Computed values

a free-standing (011) film of 8 cation layers cut from monoclinic (P21/c) Hf0.5Zr0.5O2, Hf and Zr in alternate planes, with 4 H2O taken up on each face per 38 Å² cell by r²SCAN+rVV10 (remark: not checked against measurements; some molecules are loosely bound and turn easily; sensitive to the arrangement of H) → mean bond length in cation layer 1 (counted from the face with the higher vacuum level) 2.135 Å, mean bond length in cation layer 2 (counted from the face with the higher vacuum level) 2.131 Å, mean bond length in cation layer 3 (counted from the face with the higher vacuum level) 2.134 Å, mean bond length in cation layer 4 (counted from the face with the higher vacuum level) 2.131 Å, mean bond length in cation layer 5 (counted from the face with the higher vacuum level) 2.131 Å, mean bond length in cation layer 6 (counted from the face with the higher vacuum level) 2.134 Å